DFT results

SevenNet-l3i5 (machine-learned potential) run on Hf2TiCN2 [Imm2] finished: B_0 = 240 GPa
PBEsol run on ScAl3O6 [R3] finished: B_0 = 219 GPa
PBEsol run on cubic Cs₃KF₄ [Pm3̄m] finished: B_0 = 26 GPa
MACE-MPA-0+D3(BJ) (machine-learned potential) run on trigonal Sn₃S₄Se₂ [P3̄m1] finished: B_0 = 36 GPa